| Crystal | Symmetry | System | Functional | Remark | Result |
|---|---|---|---|---|---|
| SnPbSi$_4$Ge$_6$ | C2, No. 5 | - | GFN1-xTB (tight binding) | - | G$_{Hill}$ 28.84 GPa; Young's modulus (Voigt–Reuss–Hill average) 75.94 GPa; max. Γ phonon freq. (computed cell) 437.1 cm-1 |
| MnP-type PtSi | - | Sn$_{Si}$, 25% Sn | vdW-DF-cx | - | electronic DOS in a window of about ±0.4 eV centered on the Fermi energy 0.269 states/eV per atom |
| ScAlO$_3$ | C2/m, No. 12 | (001) face, 19.2 Å film | DFT (PBEsol) | doubtful: it includes the strain energy of another functional's geometry | γ$_{surf}$ 1.03 J/m² |
| Zr$_2$InC MAX phase | P6$_3$/mmc, No. 194 | Cd$_{In}$, 1 in 8 | DFT (LDA) | - | electronic DOS in a window of about ±0.4 eV centered on the Fermi energy 0.404 states/eV per atom |